Simulation summary

α-cristobalite SiO2(101) surface with a single-silanol density of 4.9 nm⁻², reaction O-Mo(NMe2)3* → O-Mo(NMe2)(NMeCH2)* + HNMe2 (hydrogen transfer between ligands; following O-H* + Mo(NMe2)4 → O-Mo(NMe2)3* + HNMe2; the grafted Mo is bonded to one O of the surface), 1.63 nm² cell | RPBE//r2SCAN+rVV10 (remark: not checked against measurements; a spin crossing wasn't calculated) | forward reaction barrier, Ea,fwd: 1.98 eV | reverse activation barrier measured from the adsorbed final state: 0.87 eV | effective energy barrier including the desorption step (largest climb from any state to any later state): 1.98 eV
CH3/Si(111) at 1 ML coverage (one CH3 on every topmost Si), etch step (*Si)3Si(CH3) + HF(g) → (*Si)3SiF + CH4(g) (HF replacing CH3), 1.15 nm² cell | HSE06-D3(BJ)//r2SCAN+rVV10 with a CCSD(T) cluster correction (remark: r2SCAN+rVV10 missed its lab check on barriers) | forward barrier from the adsorbed state: 2.32 eV | E(TS) − E(separated reactants): 2.21 eV | E(TS) − E(adsorbed products): 3.66 eV
amorphous Si3N4 with 4.3×10¹⁴ cm⁻² NH2 and 4.3×10¹⁴ cm⁻² NH, reaction N-H* + Hf(OtBu)4 → N-Hf(OtBu)3* + tBuOH (Hf(OtBu)4 = tetrakis(tert-butoxo)hafnium) at a full inhibitor layer of butanal (bound by butanal → C4H8O*; 0.9 per nm²), 1.16 nm² cell | rev-vdW-DF2//r2SCAN+rVV10 (remark: not checked against measurements; an unconfirmed saddle; crowded by its periodic images; its edge-sharing tetrahedra may be unusually reactive; one patch of a glass that a learned potential made; the slab has a lower form) | activation energy Ea referenced to the adsorbed state: 0.80 eV